Computed values

surface reaction BO(ads) → B(ads) + O(ads) on Ru(10$\bar{1}$5) | harmonic transition-state theory on optB88-vdW//rev-vdW-DF2 (remark: the same calculation in rev-vdW-DF2 missed its lab check on barriers; the barrier may be too low, as DFT didn't follow the whole path) | log10 of the forward rate constant in s⁻¹ (200 °C): -4.8 | log10 of the forward rate constant in s⁻¹ (300 °C): -1.8 | log10 of the forward rate constant in s⁻¹ (400 °C): 0.4 | log10 of the backward rate constant in s⁻¹ (300 °C, per site at unit coverages): 3.3
the reaction Mo(N(CH3)2)* → Mo(CH3NCH2)* + H* on Mo(321) | harmonic transition-state theory on optB88-vdW//rev-vdW-DF2 (remark: the same calculation in rev-vdW-DF2 missed its lab check on barriers) | log10 of the forward rate constant in s⁻¹ (200 °C): 8.7 | log10 of the forward rate constant in s⁻¹ (300 °C): 9.4 | log10 of the forward rate constant in s⁻¹ (400 °C): 9.8 | log10 of the backward rate constant in s⁻¹ (300 °C, per site at unit coverages): 2.7